We ran r2SCAN+U ΔSCF on cubic ordered Na$_{0.25}$Li$_{0.75}$I [Pm$\bar{3}$m] and found that its Stokes shift of the Eu²⁺ emission is 0.09 eV and its depth of the Eu²⁺ 5d level below the conduction band minimum is 1.40 eV. When orthorhombic KCaP [Pnma] is calculated with r2SCAN+U ΔSCF, the Stokes shift of the Eu²⁺ emission is 0.30 eV.